First-principles data

With r²SCAN+rVV10, we obtain for a surface Zr atom (bonded to 6 O, and to N of the adsorbate; 0.8 Å below the adsorbate-free surface's top heavy atom) beside reacted Ta(NtBu)(NEt2)3 (split into C12H29N3Ta (on O and Zr) and C4H10N (on Zr)) on ZrO₂(-111) (monoclinic, clean surface) (0.56 nm⁻² coverage) (remark: other products may be lower) a d_min(Zr–O) of 2.09 angstrom, a largest bonded Zr–O distance of 2.31 angstrom and a bond length between surface Zr and adsorbate N of 2.54 angstrom.